Calculated properties

r²SCAN+rVV10 gives an unsupported 6-cation-layer slab model of the rutile (P42/mnm) GeO2 (100) surface (bare) (remark: not checked against measurements) a surface stress along the cell's 2.88 Å edge (positive if tensile) of 6.09 N/m, a surface stress perpendicular to the cell's 2.88 Å edge (positive if tensile) of -0.75 N/m and a magnitude of the shear surface stress along the cell's 2.88 Å edge of 0.00 N/m.